AMSET without the carriers' screening of phonons (r2SCAN's bands fitted to HSE06's, with spin-orbit coupling) run on As4Sn3 in P-43m, temperature: 900, bands: hse06, carriers: holes, doping: 19 finished: Fröhlich scattering rate for holes in the pristine material at 900 K = 36.0 per ps, p-type Seebeck coefficient S (10¹⁹ cm⁻³, 900 K, AMSET) = 541 μV/K, ratio of the maximum p-type power factor along the best axis to the worst-axis power factor at the same carrier concentration (AMSET, 900 K) = 1.0